Calculated properties

According to r2SCAN, La3Ni7Cu2 (space group C2/m) has an average volume per atom of 15 Å³/atom.

At the r2SCAN+rVV10 level, the neutral Mg vacancy (site 2 of 3) in CdMg3Se6Zn2 (space group Cm, monoclinic) (36-atom simulation cell) (remark: doubtful: the moment doesn't fit the electron count, so bands are partly filled on this k-mesh) shows a net spin magnetic moment per cell of 1.758 Bohr magnetons and a maximum spin magnetic moment on a single atom of 0.307 Bohr magnetons.

At the HISS+SOC level, the AuCl4K5(010) surface (space group C2/m, monoclinic) (4.4-Å-thick slab) shows an electron affinity (EA) of 1.3 eV.

According to MS-B86bl, the (100) surface of InGa2N2As (space group Imm2) (3.4 Å film) (remark: doubtful: it includes the strain energy of another functional's geometry) has a surface energy per unit area of 0.3 J/m^2.